Computed values

We ran SevenNet-l3i5 (machine-learned potential) on TiRuO3 (Cc) and found that its E − E(R3c) is -2.81 meV atom⁻¹.
We ran WC on tetragonal NaNbO3 (P4/mbm) (remark: doubtful: it includes the strain energy of another functional's geometry) and found that its E − E(R3c) is 12.06 meV atom⁻¹.